First-principles data

[TASK] near-interface Ge vacancy in SiO2/Si0.75Ge0.25(110) (Si0.75Ge0.25 pseudomorphic to Si), 4.6 Å into the Si0.75Ge0.25 from interface 2, site bonded to 4 Si (remark: one site in one model; the defect moves or rebonds away from this site; the same calculation in HSE06 missed its lab check): +1/-2 CTL relative to the Si0.75Ge0.25 VBM = 0.20 eV